Computed values

formula  symmetry  theory  mean atomic volume [Å^3/atom]
NiCu4Al8  R-3m  r²SCAN  14.6